r2SCAN+rVV10 shifted to the HSE06 gap run on monoclinic AuAgRb4As2 [C2/m] finished: computed energy difference ΔE (absorption onset minus band gap) = 0.49 eV, direct absorption edge (α = 10 μm⁻¹) = 2.41 eV, coefficient of direct absorption for 589 nm light = 0.48 per μm, theoretical maximum power conversion efficiency of a 0.5 μm thick solar cell from direct absorption = 18.8 %